{"compound": "CuTiGe", "space_group": "Pnma, orthorhombic", "method": "r²SCAN", "calculated density [g cm⁻³]": 7.09, "energy relative to the most stable decomposition products [meV atom⁻¹]": 22, "cohesive energy [eV/atom]": 4.61, "electronic density of states at the Fermi level N(EF) [per eV per atom]": 0.59}
{"compound": "MgAs2", "space_group": "I4122, tetragonal", "method": "r2SCAN+rVV10", "calculated density [g cm⁻³]": 4.04, "energy relative to the most stable decomposition products [meV atom⁻¹]": 48, "cohesive energy [eV/atom]": 3.06}